scalar-relativistic CCSD(T) run on an isolated pair of neutral C and Al atoms, lowest electronic state found, classical scattering by the repulsive part of the potential, by centre-of-mass energy (remark: not checked against measurements) finished: momentum-transport cross section for collisions at 100 eV = 1.76 Å², momentum-transport cross section for collisions at 300 eV = 0.867 Å², momentum-transport cross section for collisions at 1000 eV = 0.359 Å², momentum-transport cross section for collisions at 3000 eV = 0.126 Å²
scalar-relativistic CCSD(T) run on isolated Mg⁰–Mg⁰ atom pair, collision treated classically, repulsive wall only, lowest state found, as a function of relative translational energy (remark: not checked against measurements) finished: momentum-transport cross section for collisions at 100 eV = 2.39 Å², momentum-transport cross section for collisions at 300 eV = 1.33 Å², momentum-transport cross section for collisions at 1000 eV = 0.534 Å², momentum-transport cross section for collisions at 3000 eV = 0.212 Å²